{"formula": "20 µm, 4×10¹⁵ cm⁻³ doped 2H-GaN drift layer", "xc": "PBE electron-phonon scattering with PBE bands corrected to HSE06, in an energy-diffusion equation", "electron drift velocity vd at breakdown [10⁷ cm/s]": 1.11}
{"formula": "20-µm-thick zinc-blende AlGaN2 drift layer with a doping concentration of 4×10¹⁵ cm⁻³", "xc": "PBE electron-phonon scattering with PBE bands corrected to HSE06, in an energy-diffusion equation", "electron drift velocity vd at breakdown [10⁷ cm/s]": 0.988}
{"formula": "20 µm of 3C-C, doped to 5e15 cm⁻³", "xc": "PBE electron-phonon scattering with PBE bands corrected to HSE06, in an energy-diffusion equation", "electron drift velocity vd at breakdown [10⁷ cm/s]": 1.77}
{"formula": "AlAs region 0.7 µm thick with a doping level of 1 × 10¹⁵ cm⁻³", "xc": "PBE phonon scattering with HSE06-matched bands in an energy-diffusion equation", "electron drift velocity vd at breakdown [10⁷ cm/s]": 0.659}